hexagonal Ti₂Be₃Si (P6₃/mmc, hexagonal) / r2SCAN / volume per atom: 11.5 Å^3/atom
orthorhombic DyPaNi₂B₈ (Imm2, orthorhombic) / r2SCAN / volume per atom: 10.0 Å^3/atom